DFT results

| compound | symmetry | system | theory | remark | result |
|---|---|---|---|---|---|
| CuAlTe2 | P-3m1, trigonal | - | r2SCAN meta-GGA | - | volume 29 Å³ per atom |
| YNiAl4 | Cmcm | - | r2SCAN meta-GGA | - | volume 17 Å³ per atom |
| Y2O3 | R-3c, rhombohedral | - | HSE06 hybrid DFT | - | net magnetic moment 0.0 μB per atom |
| Cs3K3Ge4O | P63mc, hexagonal | - | HSE06 hybrid DFT | - | computed least direct gap 1.73 eV; density 3.52 g/cm³; energy above competing phases 85 meV/atom |
| Na2Ni7O14 | R-3, rhombohedral | - | r2SCAN+U | - | formation energy -1.0 eV per atom |
| Ti6Al4Bi | P4/nmm, tetragonal | - | r2SCAN meta-GGA | - | bulk modulus 109 GPa |
| La2AsN | R-3m | - | r2SCAN+rVV10 | - | bulk modulus 94 GPa |
| Zr2TaRe3(01-15) | R-3m, rhombohedral | - | r2SCAN meta-GGA | - | work function 4.2 eV |
| ScWC | Imma, orthorhombic | - | GGA-PBEsol | - | formation energy -0.3 eV per atom |
| Ba2CaMoO6 | I4/m, tetragonal | - | r2SCAN+rVV10 | - | density-of-states mass of the electrons 1.94 mₑ; density-of-states mass of the holes 9.82 mₑ; electrons' least distance to the next band, among the states near their edge 0.80 eV; electron mass in the lightest direction 0.81 mₑ; electron mass in the heaviest direction 1.07 mₑ; distance from the electrons' edge to the other spin's 0.00 eV |
| Cu14MgO16 | P1, triclinic | - | r2SCAN+U+rVV10 | - | density 6.19 g/cm³; energy above competing phases 55 meV/atom; states at Fermi level 0.07 per eV per atom |
| AgSbSiO5 | C2/c | - | r2SCAN meta-GGA | - | density 5.76 g/cm³; energy above competing phases 31 meV/atom; cohesive energy 4.86 eV/atom |
| beta-In2S3 | - | Zn_In | r2SCAN, against HSE06's band edges | - | defect's donor level, below the conduction-band bottom 0.96 eV; defect's deepest level, from the nearer band edge 0.91 eV; defect's acceptor level, above the valence-band top 0.91 eV; defect's classical barrier to capture 0.07 eV; peak energy of the acceptor's emission 0.43 eV |
| β′-As2Te3 | - | - | the single-layer tool (HSE06, on r2SCAN+D4's structure) | - | band gap of a free layer in HSE06 1.15 eV |
| BaCa2Ru2O7 | P42/mnm, tetragonal | - | r2SCAN+rVV10 | the magnetic order is undecided | net magnetic moment 0.3 μB per atom |
| alpha-Zn3V2O8 | - | - | r2SCAN meta-GGA | - | hole self-trapping energy 0.03 eV; depth of the self-trapped hole's level 0.71 eV |